First-principles data

| formula | space group | theory | remark | result |
|---|---|---|---|---|
| LaBr₂I | R-3m, No. 166 | HSE06+D3(BJ) | doubtful: the cell is unstable against strain in DFT | C11 52.82 GPa; C12 64.55 GPa; C13 13.36 GPa; C33 27.87 GPa; C44 12.31 GPa |
| GaZn₂Ti₃ | P-3m1, No. 164 | DFT-PBEsol | doubtful: the cell is unstable against strain in DFT | C11 225.0 GPa; C12 101.0 GPa; C13 58.40 GPa; C33 265.1 GPa; C44 23.59 GPa |
| Cs₄OI₂ | I4/mmm, No. 139 | PET-OMAD-S (machine-learned potential) | - | C11 22.54 GPa; C12 4.74 GPa; C13 5.37 GPa; C33 20.61 GPa; C44 -1.48 GPa |
| HgPb₃STe₃ | R3m, No. 160 | DFT (LDA) | doubtful: the cell is unstable against strain in DFT | C11 75.46 GPa; C12 50.47 GPa; C13 44.37 GPa; C33 71.40 GPa; C44 -6.10 GPa |
| NiCu₂O₂ | R-3m, No. 166 | DFT-PBEsol | doubtful: the cell is unstable against strain in DFT | C11 229.4 GPa; C12 147.9 GPa; C13 152.4 GPa; C33 257.7 GPa; C44 -61.75 GPa |
| Mn2NiMoO6 | R3 | DFT-PBEsol | doubtful: the cell is unstable against strain in DFT | C11 95.54 GPa; C12 77.93 GPa; C13 86.90 GPa; C33 228.5 GPa; C44 7.17 GPa |
| BaMgO2 | P4/nmm | DFT-PBEsol | doubtful: the cell is unstable against strain in DFT | C11 98.96 GPa; C12 178.4 GPa; C13 43.04 GPa; C33 175.2 GPa; C44 39.97 GPa |
| Cu₂ZnBaP₂ | P-3m1, No. 164 | hybrid DFT (HSE06) | doubtful: the cell is unstable against strain in DFT | C11 147.5 GPa; C12 66.85 GPa; C13 39.78 GPa; C33 142.1 GPa; C44 -52.33 GPa |
| AlZn₃ | Pm-3m, No. 221 | PET-OMat-S (machine-learned potential) | - | C11 126.4 GPa; C12 42.27 GPa; C44 -1.15 GPa |
| GaTi₂LaC | P4/mmm, No. 123 | hybrid DFT (HSE06) | doubtful | C11 135.0 GPa; C12 151.1 GPa; C13 15.51 GPa; C33 211.3 GPa; C44 4.62 GPa |
| Sn₇In | I-42m, No. 121 | PET-OMAD-S (machine-learned potential) | - | C11 80.17 GPa; C12 41.72 GPa; C13 31.46 GPa; C33 98.30 GPa; C44 14.56 GPa |
| SnAu₂Sb₂ | R-3m, No. 166 | PET-OMat-S (machine-learned potential) | - | C11 103.2 GPa; C12 51.31 GPa; C13 66.51 GPa; C33 70.21 GPa; C44 20.25 GPa |
| SnMg₃Te₄ | I-42m, No. 121 | DFT-PBEsol | - | C11 39.61 GPa; C12 30.43 GPa; C13 30.24 GPa; C33 38.88 GPa; C44 -2.64 GPa |
| CoSc₃ | P6₃/mmc, No. 194 | PET-OMat-S (machine-learned potential) | doubtful: the cell is unstable against strain in DFT | C11 70.44 GPa; C12 65.05 GPa; C13 68.55 GPa; C33 101.9 GPa; C44 -45.35 GPa |
| RbK₂PS₄ | I-42m, No. 121 | DFT-PBEsol | doubtful: the cell is unstable against strain in DFT | C11 41.83 GPa; C12 9.34 GPa; C13 10.76 GPa; C33 26.02 GPa; C44 2.77 GPa |
| GaPdAl | P-6m2, No. 187 | PET-OMat-S (machine-learned potential) | doubtful: the cell is unstable against strain in DFT | C11 105.0 GPa; C12 147.4 GPa; C13 65.73 GPa; C33 140.1 GPa; C44 -14.92 GPa |